Calculated properties

| Crystal | Symmetry | System | expt. | Method | Remark | Magnetic moment [μ_B/atom] |
|---|---|---|---|---|---|---|
| GdLaON | P2/m | - | - | r²SCAN | - | 1.7 |
| TaRhCoMn | No. 119 | - | - | GGA-PBEsol | - | 0.0 |
| CuV<sub>2</sub>O<sub>6</sub> | No. 2 | - | - | PBEsol+SOC | - | 0.1 |
| Co<sub>2</sub>AgAl | No. 156 | +2% strain along [1-100], no Poisson relaxation | - | r²SCAN | - | 0.9 |
| FePt3B2 | Fmm2 | - | - | HSE | - | 0.6 |
| VFeCoGa | No. 216 | - | - | TASK | doubtful | 0.5 |
| Mn3Sn | Fm-3m | - | - | HSE | not the ground state | 3.1 |
| η-Mn<sub>3</sub>N<sub>2</sub> | - | -2.4% strain along [001], no Poisson relaxation | - | r2SCAN+rVV10 | - | 0.0 |
| SmYO<sub>2</sub>Br<sub>2</sub> | No. 74 | (001)-plane biaxial strain: +0.5% | - | r2SCAN+D3(BJ) | - | 0.8 |
| CaVO<sub>2</sub> | No. 166 | - | - | PBEsol+SOC | not the ground state | 0.7 |
| SrMn2P2 | P-3m1 | on the lattice of CaMn2P2 | - | GGA-PBEsol | - | 0.6 |
| CoIrGe2 | Pmc21 | on the lattice of RuIrGe2 | - | HSE | - | 0.3 |
| MnIr<sub>3</sub> | No. 123 | (110)-plane biaxial strain: +0.75% | - | r²SCAN | not the ground state | 0.0 |
| CoPdNi4 | P3m1 | - | - | GGA-PBEsol | - | 0.8 |
| NiC<sub>2</sub>N<sub>2</sub>SeS | No. 8 | - | - | HISS | - | 0.3 |
| antiperovskite Mn<sub>3</sub>SnN | - | - | saturation moment per atom = 0.396 μB (perovskite, ferromagnetic, per Mn atom) | r2SCAN+rVV10 | - | 2.1 |